amorphous InGaZnO4 with a low mass density of 5.24 g cm⁻³, Zn atom (neighbours O at 1.97, 2.00 and 2.04 Å; H at 1.63 Å; nearest metal Zn at 2.67 Å; 1.63 Å from the defect) at an O vacancy holding two H (charge +2; as one H on metal and a hydroxyl; the missing O was bonded to 2 In and 2 Zn; nearest metals Zn at 1.9 Å, Zn at 2.0 Å, In at 2.3 Å, In at 2.7 Å and Ga at 3.5 Å) | r2SCAN ΔSCF (remark: not checked against measurements; a learned potential made the glass; without the cell's charged background, about 0.2 eV higher per unit of positive charge) | Zn 2p core-level binding energy shift relative to the Zn average in the defect-free film: 0.63 eV